Mg2Co3Si (P63/mmc) | r2SCAN meta-GGA | absorption of a small sphere in water (400 to 700 nm): 16 μm²/μm³ | absorption of a small sphere in water (700 to 1350 nm): 4.0 μm²/μm³
NiPt2Te6 (C2/m) | r2SCAN+rVV10 | absorption of a small sphere in water (400 to 700 nm): 17 μm²/μm³ | absorption of a small sphere in water (700 to 1350 nm): 5.2 μm²/μm³
AgRa2O3 (Immm) | r2SCAN meta-GGA | absorption of a small sphere in water (400 to 700 nm): 6.4 μm²/μm³ | absorption of a small sphere in water (700 to 1350 nm): 16 μm²/μm³
413 MAX phase Ti4AlN3 | r2SCAN meta-GGA | absorption of a small sphere in water (400 to 700 nm): 19 μm²/μm³ | absorption of a small sphere in water (700 to 1350 nm): 3.7 μm²/μm³
Au4Mg (I4/m) | r2SCAN meta-GGA | absorption of a small sphere in water (400 to 700 nm): 28 μm²/μm³ | absorption of a small sphere in water (700 to 1350 nm): 2.2 μm²/μm³
In3Pd2RhY3 (P-62m) | r2SCAN meta-GGA | absorption of a small sphere in water (400 to 700 nm): 18 μm²/μm³ | absorption of a small sphere in water (700 to 1350 nm): 7.5 μm²/μm³
AlIr2NbLa (I-4m2) | r2SCAN meta-GGA | absorption of a small sphere in water (400 to 700 nm): 13 μm²/μm³ | absorption of a small sphere in water (700 to 1350 nm): 5.9 μm²/μm³
ZrTi2Rh3 (P4/mmm) | r2SCAN meta-GGA | absorption of a small sphere in water (400 to 700 nm): 12 μm²/μm³ | absorption of a small sphere in water (700 to 1350 nm): 4.5 μm²/μm³
Rh3VMg2 (P4/mmm) | r2SCAN meta-GGA | absorption of a small sphere in water (400 to 700 nm): 13 μm²/μm³ | absorption of a small sphere in water (700 to 1350 nm): 4.4 μm²/μm³
Sc2Pt2Ga (Immm) | r2SCAN meta-GGA | absorption of a small sphere in water (400 to 700 nm): 18 μm²/μm³ | absorption of a small sphere in water (700 to 1350 nm): 7.5 μm²/μm³
Al3IrSr (Imma) | r2SCAN meta-GGA | absorption of a small sphere in water (400 to 700 nm): 12 μm²/μm³ | absorption of a small sphere in water (700 to 1350 nm): 4.1 μm²/μm³
LuRuGa2 (P21/m) | r2SCAN meta-GGA | absorption of a small sphere in water (400 to 700 nm): 16 μm²/μm³ | absorption of a small sphere in water (700 to 1350 nm): 4.9 μm²/μm³
NiPdCuSn (I-4m2) | r2SCAN meta-GGA | absorption of a small sphere in water (400 to 700 nm): 20 μm²/μm³ | absorption of a small sphere in water (700 to 1350 nm): 6.4 μm²/μm³
AlTiPt2 (Pmmn) | r2SCAN meta-GGA | absorption of a small sphere in water (400 to 700 nm): 13 μm²/μm³ | absorption of a small sphere in water (700 to 1350 nm): 4.7 μm²/μm³
Hf3Pt12Cu (P4/mmm) | r2SCAN meta-GGA | absorption of a small sphere in water (400 to 700 nm): 9.4 μm²/μm³ | absorption of a small sphere in water (700 to 1350 nm): 3.4 μm²/μm³
CeCoGe3 (I4mm) | r2SCAN meta-GGA | absorption of a small sphere in water (400 to 700 nm): 12 μm²/μm³ | absorption of a small sphere in water (700 to 1350 nm): 3.8 μm²/μm³
Cu2La2AsO2Se (P4mm) | r2SCAN meta-GGA | absorption of a small sphere in water (400 to 700 nm): 3.4 μm²/μm³ | absorption of a small sphere in water (700 to 1350 nm): 12 μm²/μm³
SnHgSe (Cmme) | r2SCAN+rVV10 | absorption of a small sphere in water (400 to 700 nm): 8.8 μm²/μm³ | absorption of a small sphere in water (700 to 1350 nm): 3.7 μm²/μm³
Ca5MgZn6 (Immm) | r2SCAN meta-GGA | absorption of a small sphere in water (400 to 700 nm): 29 μm²/μm³ | absorption of a small sphere in water (700 to 1350 nm): 4.8 μm²/μm³
Au3LaSi (I4mm) | r2SCAN meta-GGA | absorption of a small sphere in water (400 to 700 nm): 26 μm²/μm³ | absorption of a small sphere in water (700 to 1350 nm): 3.9 μm²/μm³
Ho2Mo2C3 (C2/m) | r2SCAN meta-GGA | absorption of a small sphere in water (400 to 700 nm): 19 μm²/μm³ | absorption of a small sphere in water (700 to 1350 nm): 5.8 μm²/μm³
Co2BaN2 (I4/mcm) | r2SCAN meta-GGA | absorption of a small sphere in water (400 to 700 nm): 13 μm²/μm³ | absorption of a small sphere in water (700 to 1350 nm): 4.0 μm²/μm³
Ir2Y7Se2 (Imm2) | r2SCAN meta-GGA | absorption of a small sphere in water (400 to 700 nm): 18 μm²/μm³ | absorption of a small sphere in water (700 to 1350 nm): 6.6 μm²/μm³
Ru2NiScC (P4/mmm) | r2SCAN meta-GGA | absorption of a small sphere in water (400 to 700 nm): 9.4 μm²/μm³ | absorption of a small sphere in water (700 to 1350 nm): 3.6 μm²/μm³